Computed values

| Compound | Space group | Theory | Computed E$_{gap}$ [eV] |
|---|---|---|---|
| Sn$_{3}$Mg$_{5}$P$_{6}$Te$_{2}$ | I$\bar{4}$3m, cubic | HSE06 hybrid DFT | 1.8 |